Relaxed structures from a DFT study of atomic Si on the Al-terminated NiAl(100) surface; 1.5 Si atoms/nm²

They can include metastable forms, forms that only their symmetry keeps from distorting, and reference structures, such as a clean host or a free molecule. Many lattices were held, and may come from another functional. Learned potentials proposed many of the starting structures, and made any amorphous part.

A slab (40 Al, 32 Ni and 1 Si atoms), relaxed in rev-vdW-DF2 with the first 24 atoms held:
73
Lattice="8.1419 0 0 0 8.1419 0 0 0 25" pbc="T T F"
Al 2.035 0 5.5
Al 6.106 0 5.5
Al 0 2.035 5.5
Al 4.071 2.035 5.5
Al 2.035 4.071 5.5
Al 6.106 4.071 5.5
Al 0 6.106 5.5
Al 4.071 6.106 5.5
Ni 0 0 6.939
Ni 4.071 0 6.939
Ni 2.035 2.035 6.939
Ni 6.106 2.035 6.939
Ni 0 4.071 6.939
Ni 4.071 4.071 6.939
Ni 2.035 6.106 6.939
Ni 6.106 6.106 6.939
Al 2.035 0 8.379
Al 6.106 0 8.379
Al 0 2.035 8.379
Al 4.071 2.035 8.379
Al 2.035 4.071 8.379
Al 6.106 4.071 8.379
Al 0 6.106 8.379
Al 4.071 6.106 8.379
Ni 0 0 9.83
Ni 4.071 0 9.814
Ni 2.039 2.032 9.837
Ni 6.103 2.032 9.837
Ni 0 4.071 9.847
Ni 4.071 4.071 9.83
Ni 2.039 6.11 9.838
Ni 6.103 6.11 9.837
Al 2.047 -0.001 11.267
Al 6.096 0 11.267
Al 0 2.029 11.258
Al 4.071 2.024 11.268
Al 2.042 4.07 11.258
Al 6.1 4.071 11.258
Al 0 6.113 11.258
Al 4.071 6.117 11.268
Ni 0 4.071 12.648
Ni 0 0 12.675
Ni 4.071 0 12.74
Ni 2.041 2.03 12.691
Ni 6.101 2.03 12.691
Ni 4.071 4.07 12.675
Ni 2.041 6.111 12.691
Ni 6.101 6.112 12.691
Al 0 2.013 14.121
Al 2.058 4.07 14.121
Al 6.085 4.071 14.121
Al 0.001 6.127 14.121
Al 6.125 0 14.159
Al 4.072 2.054 14.159
Al 4.071 6.088 14.159
Al 2.018 8.141 14.159
Ni 0.001 4.07 15.469
Ni 4.072 0.001 15.573
Ni 2.017 2.053 15.609
Ni 6.126 2.056 15.61
Ni 2.017 6.086 15.61
Ni 6.126 6.088 15.609
Ni 0.001 -0.001 15.752
Ni 4.071 4.072 15.752
Al 6.1 0 17.028
Al 4.071 2.029 17.029
Al 0.001 2.098 16.985
Al 1.972 4.07 16.985
Al 6.171 4.072 16.987
Al 0 6.043 16.986
Al 4.072 6.114 17.028
Al 2.044 8.141 17.028
Si 4.072 0.001 18.528

A slab (40 Al, 32 Ni and 1 Si atoms), relaxed in rev-vdW-DF2 with the first 24 atoms held:
73
Lattice="8.1419 0 0 0 8.1419 0 0 0 25" pbc="T T F"
Al 2.035 0 5.5
Al 6.106 0 5.5
Al 0 2.035 5.5
Al 4.071 2.035 5.5
Al 2.035 4.071 5.5
Al 6.106 4.071 5.5
Al 0 6.106 5.5
Al 4.071 6.106 5.5
Ni 0 0 6.939
Ni 4.071 0 6.939
Ni 2.035 2.035 6.939
Ni 6.106 2.035 6.939
Ni 0 4.071 6.939
Ni 4.071 4.071 6.939
Ni 2.035 6.106 6.939
Ni 6.106 6.106 6.939
Al 2.035 0 8.379
Al 6.106 0 8.379
Al 0 2.035 8.379
Al 4.071 2.035 8.379
Al 2.035 4.071 8.379
Al 6.106 4.071 8.379
Al 0 6.106 8.379
Al 4.071 6.106 8.379
Ni 8.141 0.001 9.835
Ni 2.044 2.035 9.833
Ni 6.115 2.036 9.82
Ni 4.071 4.072 9.84
Ni 8.141 4.07 9.835
Ni 2.029 6.106 9.842
Ni 6.096 6.106 9.832
Ni 4.071 8.141 9.84
Al 0.015 2.036 11.247
Al 6.101 0.004 11.257
Al 4.099 2.035 11.251
Al 2.035 4.073 11.265
Al 6.101 4.068 11.257
Al 4.056 6.106 11.27
Al 8.126 6.106 11.257
Al 2.035 8.14 11.265
Ni 4.086 0.027 12.71
Ni 8.111 0.001 12.69
Ni 2.109 2.035 12.662
Ni 6.135 2.036 12.694
Ni 4.086 4.044 12.71
Ni 8.11 4.07 12.69
Ni 1.995 6.106 12.667
Ni 6.086 6.107 12.675
Al 0.131 2.035 14.05
Al 2.012 0.007 14.124
Al 2.011 4.064 14.124
Al 4.04 6.107 14.11
Al 8.092 6.107 14.139
Al 4.121 2.036 14.198
Al 6.081 4.092 14.167
Al 6.081 8.121 14.166
Ni 1.979 6.106 15.496
Ni 8.076 0.111 15.61
Ni 8.076 3.96 15.611
Ni 3.994 4.125 15.571
Ni 3.994 8.089 15.573
Ni 2.102 2.035 15.67
Ni 6.028 6.107 15.664
Si 6.52 2.036 15.843
Al 8.138 6.107 16.922
Al 2.009 4.144 16.982
Al 3.935 6.107 16.997
Al 2.008 8.068 16.982
Al 4.087 2.037 17.067
Al 6.008 4.239 17.244
Al 6.011 7.974 17.245
Al 0.407 2.034 17.59
Ni 6.227 2.036 18.055

A slab (40 Al, 32 Ni and 1 Si atoms), relaxed in rev-vdW-DF2 with the first 24 atoms held:
73
Lattice="8.1419 0 0 0 8.1419 0 0 0 25" pbc="T T F"
Al 2.035 0 5.5
Al 6.106 0 5.5
Al 0 2.035 5.5
Al 4.071 2.035 5.5
Al 2.035 4.071 5.5
Al 6.106 4.071 5.5
Al 0 6.106 5.5
Al 4.071 6.106 5.5
Ni 0 0 6.939
Ni 4.071 0 6.939
Ni 2.035 2.035 6.939
Ni 6.106 2.035 6.939
Ni 0 4.071 6.939
Ni 4.071 4.071 6.939
Ni 2.035 6.106 6.939
Ni 6.106 6.106 6.939
Al 2.035 0 8.379
Al 6.106 0 8.379
Al 0 2.035 8.379
Al 4.071 2.035 8.379
Al 2.035 4.071 8.379
Al 6.106 4.071 8.379
Al 0 6.106 8.379
Al 4.071 6.106 8.379
Ni 4.073 0.007 9.843
Ni 8.135 0.004 9.837
Ni 2.042 2.034 9.833
Ni 6.107 2.037 9.816
Ni 4.078 4.059 9.84
Ni 8.139 4.071 9.838
Ni 2.026 6.105 9.835
Ni 6.108 6.108 9.834
Al 8.14 2.039 11.23
Al 4.06 6.103 11.247
Al 6.104 0.023 11.262
Al 4.099 2.031 11.27
Al 2.036 4.068 11.252
Al 6.114 4.056 11.26
Al 8.135 6.112 11.267
Al 2.025 8.138 11.255
Ni 6.089 6.119 12.635
Ni 8.116 0.057 12.72
Ni 2.037 2.032 12.676
Ni 0 4.034 12.717
Ni 4.082 4.057 12.67
Ni 2.018 6.097 12.659
Ni 4.063 8.138 12.68
Ni 6.19 2.044 12.821
Al 4.043 2.016 14.136
Si 0.131 2.051 14.052
Al 2.077 4.079 14.119
Al 6.079 4.183 14.112
Al 4.059 6.083 14.122
Al 8.119 6.124 14.121
Al 2.028 8.12 14.111
Al 6.046 8.055 14.136
Ni 8.065 0.168 15.516
Ni 8.125 3.973 15.491
Ni 2.009 6.097 15.519
Ni 1.985 2.029 15.584
Ni 4.123 3.992 15.628
Ni 4.012 8.107 15.577
Al 6.259 2.085 15.718
Ni 6.089 6.109 15.699
Al 0.043 6.129 16.917
Al 2.03 4.113 16.952
Al 3.982 6.076 16.955
Al 1.976 8.087 16.956
Al 3.932 1.969 17.171
Al 6.05 7.999 17.226
Al 6.155 4.263 17.305
Al 0.255 2.078 17.439
Ni 6.125 2.044 18.065

A slab (40 Al, 32 Ni and 1 Si atoms), relaxed in rev-vdW-DF2 with the first 24 atoms held:
73
Lattice="8.1419 0 0 0 8.1419 0 0 0 25" pbc="T T F"
Al 2.035 0 5.5
Al 6.106 0 5.5
Al 0 2.035 5.5
Al 4.071 2.035 5.5
Al 2.035 4.071 5.5
Al 6.106 4.071 5.5
Al 0 6.106 5.5
Al 4.071 6.106 5.5
Ni 0 0 6.939
Ni 4.071 0 6.939
Ni 2.035 2.035 6.939
Ni 6.106 2.035 6.939
Ni 0 4.071 6.939
Ni 4.071 4.071 6.939
Ni 2.035 6.106 6.939
Ni 6.106 6.106 6.939
Al 2.035 0 8.379
Al 6.106 0 8.379
Al 0 2.035 8.379
Al 4.071 2.035 8.379
Al 2.035 4.071 8.379
Al 6.106 4.071 8.379
Al 0 6.106 8.379
Al 4.071 6.106 8.379
Ni 4.072 0 9.835
Ni 8.133 0 9.835
Ni 2.041 2.045 9.842
Ni 6.101 2.037 9.837
Ni 0.007 4.071 9.833
Ni 4.072 4.071 9.817
Ni 2.04 6.097 9.843
Ni 6.101 6.104 9.837
Al 2.024 0.001 11.25
Al 6.105 4.07 11.23
Al 8.137 2.035 11.254
Al 4.074 2.054 11.261
Al 2.065 4.072 11.271
Al 4.073 6.087 11.261
Al 8.136 6.108 11.254
Al 6.1 8.141 11.266
Ni 4.056 8.141 12.635
Ni 8.123 0.001 12.659
Ni 2.038 2.042 12.676
Ni 6.095 2.08 12.718
Ni 0.003 4.071 12.675
Ni 2.036 6.103 12.677
Ni 6.092 6.059 12.718
Ni 4.158 4.07 12.823
Al 2.023 0.003 14.122
Al 4.03 1.935 14.123
Al 0.018 2.022 14.116
Al 2.01 4.074 14.136
Si 6.242 4.068 14.052
Al 0.012 6.122 14.115
Al 4.026 6.205 14.126
Al 6.083 8.139 14.121
Ni 8.115 0.001 15.518
Ni 6.062 2.163 15.504
Ni 6.055 5.967 15.508
Ni 2.033 2.061 15.597
Ni 8.093 4.072 15.592
Ni 2.02 6.097 15.591
Ni 4.052 0.001 15.701
Al 4.234 4.065 15.716
Al 6.148 8.138 16.916
Al 1.944 0.005 16.957
Al 8.113 1.985 16.955
Al 8.107 6.159 16.955
Al 1.904 4.08 17.166
Al 4.063 1.869 17.269
Al 4.049 6.269 17.259
Al 6.364 4.064 17.445
Ni 4.093 4.071 18.067

A slab (40 Al, 32 Ni and 1 Si atoms), relaxed in rev-vdW-DF2 with the first 24 atoms held:
73
Lattice="8.1419 0 0 0 8.1419 0 0 0 25" pbc="T T F"
Al 2.035 0 5.5
Al 6.106 0 5.5
Al 0 2.035 5.5
Al 4.071 2.035 5.5
Al 2.035 4.071 5.5
Al 6.106 4.071 5.5
Al 0 6.106 5.5
Al 4.071 6.106 5.5
Ni 0 0 6.939
Ni 4.071 0 6.939
Ni 2.035 2.035 6.939
Ni 6.106 2.035 6.939
Ni 0 4.071 6.939
Ni 4.071 4.071 6.939
Ni 2.035 6.106 6.939
Ni 6.106 6.106 6.939
Al 2.035 0 8.379
Al 6.106 0 8.379
Al 0 2.035 8.379
Al 4.071 2.035 8.379
Al 2.035 4.071 8.379
Al 6.106 4.071 8.379
Al 0 6.106 8.379
Al 4.071 6.106 8.379
Ni 0.001 0.002 9.837
Ni 2.029 2.044 9.845
Ni 6.108 2.039 9.826
Ni 0 4.073 9.827
Ni 4.071 4.067 9.834
Ni 2.033 6.104 9.822
Ni 6.11 6.1 9.839
Ni 4.072 8.138 9.843
Al 2.032 0 11.261
Al 6.115 0.004 11.254
Al 4.07 2.036 11.264
Al 8.13 2.047 11.273
Al 2.028 4.082 11.273
Al 6.112 4.059 11.266
Al 0.01 6.104 11.262
Al 4.064 6.092 11.252
Ni 6.097 2.031 12.703
Ni 2.018 2.051 12.662
Ni 4.087 4.078 12.704
Ni 2.043 6.114 12.707
Ni 6.108 6.093 12.671
Ni 4.089 8.111 12.652
Ni 8.134 8.133 12.7
Ni 8.117 4.103 12.755
Al 2.051 0.001 14.106
Al 4.058 2.014 14.103
Al 8.116 2.048 14.131
Al 2.045 4.093 14.131
Al 6.109 8.102 14.14
Al 6.089 4.084 14.196
Al 4.116 6.088 14.159
Al 8.12 6.136 14.153
Ni 2.009 2.052 15.539
Ni 4.064 8.131 15.538
Ni 0.058 0.055 15.612
Ni 6.047 1.943 15.645
Ni 4.012 3.994 15.636
Ni 0.037 4.123 15.559
Ni 2.157 6.129 15.718
Si 0.05 6.162 16.797
Al 2.075 0.042 16.992
Al 4.006 1.953 16.985
Al 0.002 2.083 17.014
Al 6.038 3.951 17.017
Al 4.272 6.083 16.979
Al 6.139 8.022 16.953
Al 2.051 4.057 17.093
Ni 6.417 5.959 18.112
Al 8.106 4.311 18.675

A slab (40 Al, 32 Ni and 1 Si atoms), relaxed in rev-vdW-DF2 with the first 24 atoms held:
73
Lattice="8.1419 0 0 0 8.1419 0 0 0 25" pbc="T T F"
Al 2.035 0 5.5
Al 6.106 0 5.5
Al 0 2.035 5.5
Al 4.071 2.035 5.5
Al 2.035 4.071 5.5
Al 6.106 4.071 5.5
Al 0 6.106 5.5
Al 4.071 6.106 5.5
Ni 0 0 6.939
Ni 4.071 0 6.939
Ni 2.035 2.035 6.939
Ni 6.106 2.035 6.939
Ni 0 4.071 6.939
Ni 4.071 4.071 6.939
Ni 2.035 6.106 6.939
Ni 6.106 6.106 6.939
Al 2.035 0 8.379
Al 6.106 0 8.379
Al 0 2.035 8.379
Al 4.071 2.035 8.379
Al 2.035 4.071 8.379
Al 6.106 4.071 8.379
Al 0 6.106 8.379
Al 4.071 6.106 8.379
Ni 4.072 -0.001 9.84
Ni 8.14 0 9.84
Ni 2.035 2.027 9.833
Ni 6.105 2.041 9.843
Ni 0.001 4.072 9.834
Ni 4.07 4.072 9.835
Ni 2.037 6.098 9.821
Ni 6.107 6.117 9.832
Al 2.036 4.057 11.246
Al 6.106 0.015 11.271
Al 4.071 2.036 11.266
Al 8.139 2.037 11.264
Al 6.106 4.087 11.257
Al 0.004 6.112 11.257
Al 4.07 6.111 11.258
Al 2.034 8.114 11.252
Ni 2.033 1.964 12.66
Ni 6.105 2.077 12.667
Ni 0.002 4.103 12.688
Ni 4.071 4.101 12.694
Ni 2.037 6.079 12.693
Ni 6.108 6.127 12.676
Ni 0.024 8.128 12.713
Ni 4.043 8.126 12.712
Al 2.034 3.941 14.049
Al 6.103 0.032 14.111
Al 0.005 2.065 14.125
Al 4.063 2.055 14.126
Al 6.111 4.122 14.141
Al 4.093 6.132 14.169
Al 8.125 6.131 14.169
Al 2.034 8.094 14.198
Ni 6.106 2.094 15.5
Ni 4.118 0.073 15.579
Ni 8.082 0.083 15.566
Ni 0.124 4.145 15.63
Ni 3.965 4.125 15.6
Ni 2.035 1.97 15.671
Ni 6.108 6.186 15.667
Si 2.045 5.69 15.846
Al 6.108 4.078 16.919
Al 6.104 0.138 17
Al 4.144 2.057 16.987
Al 8.072 2.064 16.983
Al 2.028 8.124 17.065
Al 4.242 6.193 17.25
Al 7.979 6.22 17.241
Al 2.059 3.665 17.592
Ni 2.036 5.986 18.06
